At the HSE06 level, a vacancy–vacancy defect pair (V_O–V_O) in ferroelectric orthorhombic HfO₂ (charge +1, spin 1/2, on the O site with 3 Hf at a mean 2.10 Å and the O site with 4 Hf at a mean 2.18 Å, about C1 symmetry, nucleus: Hf with 6 O at 2.10 to 2.21 Å, with the most spin) (remark: hardly checked against measurements for such a metal; the electron may be partly the host's own; the orbital term is left out, and may be large; the isotropic part lacks core polarization) shows an isotropic hyperfine coupling constant of ¹⁷⁷Hf of 166 MHz and an axial part (A∥ − A_iso)/2 of the ¹⁷⁷Hf hyperfine tensor of 11.7 MHz.